Calculated properties

## isolated Ni adatom on Ta(110)
transition-state theory on RPBE with r2SCAN+rVV10's prefactor results
remark: the same calculation in r2SCAN+rVV10 missed its lab check on barriers
per-path rate constant for hopping in the lowest-barrier direction at 25 °C: 24000 s⁻¹
per-path rate constant for hopping in the lowest-barrier direction at 100 °C: 920000 s⁻¹
per-path rate constant for hopping in the lowest-barrier direction at 250 °C: 5.8e+07 s⁻¹
per-path rate constant for hopping in the lowest-barrier direction at 400 °C: 5.8e+08 s⁻¹

## single Si adatom on bare CoSi2(111), ending in a Si-Co-Si trilayer
transition-state theory on rev-vdW-DF2 with r2SCAN+rVV10's prefactor results
remark: the same calculation in r2SCAN+rVV10 missed its lab check on barriers
per-path rate constant for hopping in the lowest-barrier direction at 25 °C: 2000 s⁻¹
per-path rate constant for hopping in the lowest-barrier direction at 100 °C: 170000 s⁻¹
per-path rate constant for hopping in the lowest-barrier direction at 250 °C: 2.6e+07 s⁻¹
per-path rate constant for hopping in the lowest-barrier direction at 400 °C: 4.4e+08 s⁻¹

## isolated Au adatom on Cu(100)
transition-state theory on RPBE with r2SCAN+rVV10's prefactor results
remark: the same calculation in r2SCAN+rVV10 missed its lab check on barriers
per-path rate constant for hopping in the lowest-barrier direction at 25 °C: 27000 s⁻¹
per-path rate constant for hopping in the lowest-barrier direction at 100 °C: 1e+06 s⁻¹
per-path rate constant for hopping in the lowest-barrier direction at 250 °C: 6.6e+07 s⁻¹
per-path rate constant for hopping in the lowest-barrier direction at 400 °C: 6.6e+08 s⁻¹

## Mo monomer on a monolayer of Ag strained pseudomorphically to W(110)
transition-state theory on RPBE with r2SCAN+rVV10's prefactor results
remark: not checked against measurements; the clean slab's structure differs between functionals; the added element's arrangement is assumed; only a scale, as the barrier is under 3 kT
per-path rate constant for hopping in the lowest-barrier direction at 400 °C: 8.8e+10 s⁻¹

## lone molybdenum adatom on Mo(100)
transition-state theory on PBEsol results
remark: the same calculation in r2SCAN+rVV10 missed its lab check on barriers; probably depends on the cell's size
per-path rate constant for hopping in the lowest-barrier direction at 25 °C: 6.9e-22 s⁻¹
per-path rate constant for hopping in the lowest-barrier direction at 100 °C: 4e-15 s⁻¹
per-path rate constant for hopping in the lowest-barrier direction at 250 °C: 2.1e-07 s⁻¹
per-path rate constant for hopping in the lowest-barrier direction at 400 °C: 0.0039 s⁻¹

## a single Cu adatom on one layer of pseudomorphic Co on Ru(0001)
transition-state theory on RPBE with PBEsol's prefactor results
remark: not checked against measurements; the program warned about an electronic state; the added element's arrangement is assumed; only a scale, as the barrier is under 3 kT
per-path rate constant for hopping in the lowest-barrier direction at 100 °C: 2e+11 s⁻¹
per-path rate constant for hopping in the lowest-barrier direction at 250 °C: 4e+11 s⁻¹
per-path rate constant for hopping in the lowest-barrier direction at 400 °C: 5.8e+11 s⁻¹

## lone platinum adatom on Pt(100)
transition-state theory on RPBE with r2SCAN+rVV10's prefactor results
remark: the same calculation in r2SCAN+rVV10 missed its lab check on barriers
per-path rate constant for hopping in the lowest-barrier direction at 25 °C: 0.00016 s⁻¹
per-path rate constant for hopping in the lowest-barrier direction at 100 °C: 0.28 s⁻¹
per-path rate constant for hopping in the lowest-barrier direction at 250 °C: 1400 s⁻¹
per-path rate constant for hopping in the lowest-barrier direction at 400 °C: 150000 s⁻¹

## a single S adatom on graphene
transition-state theory on PBEsol with r2SCAN+rVV10's prefactor results
remark: the same calculation in r2SCAN+rVV10 missed its lab check on barriers
per-path rate constant for hopping in the lowest-barrier direction at 25 °C: 3.8e+06 s⁻¹
per-path rate constant for hopping in the lowest-barrier direction at 100 °C: 8e+07 s⁻¹
per-path rate constant for hopping in the lowest-barrier direction at 250 °C: 2.7e+09 s⁻¹
per-path rate constant for hopping in the lowest-barrier direction at 400 °C: 1.9e+10 s⁻¹

## a single Cu adatom on Co(0001) with Cu in a quarter of its top layer
transition-state theory on RPBE results
remark: not checked against measurements; the added element's arrangement is assumed
per-path rate constant for hopping in the lowest-barrier direction at 25 °C: 4.7e+08 s⁻¹
per-path rate constant for hopping in the lowest-barrier direction at 100 °C: 2.4e+09 s⁻¹
per-path rate constant for hopping in the lowest-barrier direction at 250 °C: 1.5e+10 s⁻¹
per-path rate constant for hopping in the lowest-barrier direction at 400 °C: 4.3e+10 s⁻¹

## a single Os adatom on monolayer MoS2
transition-state theory on PBEsol with r2SCAN+rVV10's prefactor results
remark: the same calculation in r2SCAN+rVV10 missed its lab check on barriers
per-path rate constant for hopping in the lowest-barrier direction at 25 °C: 2.8e-14 s⁻¹
per-path rate constant for hopping in the lowest-barrier direction at 100 °C: 7e-09 s⁻¹
per-path rate constant for hopping in the lowest-barrier direction at 250 °C: 0.010 s⁻¹
per-path rate constant for hopping in the lowest-barrier direction at 400 °C: 26 s⁻¹

## isolated B adatom on Ir(111)
transition-state theory on PBEsol with r2SCAN+rVV10's prefactor results
remark: the same calculation in r2SCAN+rVV10 missed its lab check on barriers
per-path rate constant for hopping in the lowest-barrier direction at 25 °C: 560 s⁻¹
per-path rate constant for hopping in the lowest-barrier direction at 100 °C: 65000 s⁻¹
per-path rate constant for hopping in the lowest-barrier direction at 250 °C: 1.5e+07 s⁻¹
per-path rate constant for hopping in the lowest-barrier direction at 400 °C: 2.9e+08 s⁻¹

## adsorbed Ag monomer on clean α-Al2O3(0001)
transition-state theory on r2SCAN+rVV10 results
remark: this method missed its lab check on barriers; the prefactor is assumed, and may be tenfold off
per-path rate constant for hopping in the lowest-barrier direction at 25 °C: 3.4e+10 s⁻¹
per-path rate constant for hopping in the lowest-barrier direction at 100 °C: 1.2e+11 s⁻¹

## lone Ti adatom on pristine Si(100) (asymmetric dimers, p(2×2) periodicity)
transition-state theory on HSE06//r2SCAN+rVV10 with r2SCAN+rVV10's prefactor results
remark: the same calculation in r2SCAN+rVV10 missed its lab check on barriers; assumes that the spin changes freely along the path
per-path rate constant for hopping in the lowest-barrier direction at 25 °C: 0.00015 s⁻¹
per-path rate constant for hopping in the lowest-barrier direction at 100 °C: 0.35 s⁻¹
per-path rate constant for hopping in the lowest-barrier direction at 250 °C: 2500 s⁻¹
per-path rate constant for hopping in the lowest-barrier direction at 400 °C: 350000 s⁻¹

## isolated Cu adatom on Mg(0001)
transition-state theory on r2SCAN+rVV10 results
remark: this method missed its lab check on barriers; only a scale, as the barrier is under 3 kT
per-path rate constant for hopping in the lowest-barrier direction at 25 °C: 1.1e+12 s⁻¹
per-path rate constant for hopping in the lowest-barrier direction at 100 °C: 1.2e+12 s⁻¹
per-path rate constant for hopping in the lowest-barrier direction at 250 °C: 1.4e+12 s⁻¹
per-path rate constant for hopping in the lowest-barrier direction at 400 °C: 1.5e+12 s⁻¹

## isolated S adatom on clean Ta-terminated θ-TaN(0001)
transition-state theory on rev-vdW-DF2 results
remark: the same calculation in r2SCAN+rVV10 missed its lab check on barriers
per-path rate constant for hopping in the lowest-barrier direction at 25 °C: 2.2 s⁻¹
per-path rate constant for hopping in the lowest-barrier direction at 100 °C: 670 s⁻¹
per-path rate constant for hopping in the lowest-barrier direction at 250 °C: 450000 s⁻¹
per-path rate constant for hopping in the lowest-barrier direction at 400 °C: 1.7e+07 s⁻¹

## single Rh adatom on Rh(111) with a 3:1 Rh:Ta mixed surface layer
transition-state theory on r2SCAN+rVV10 with PBEsol's prefactor results
remark: not checked against measurements; the program warned about an electronic state; the slab's magnetism may be an artefact; the added element's arrangement is assumed
per-path rate constant for hopping in the lowest-barrier direction at 25 °C: 210 s⁻¹
per-path rate constant for hopping in the lowest-barrier direction at 100 °C: 22000 s⁻¹
per-path rate constant for hopping in the lowest-barrier direction at 250 °C: 4.3e+06 s⁻¹
per-path rate constant for hopping in the lowest-barrier direction at 400 °C: 8.1e+07 s⁻¹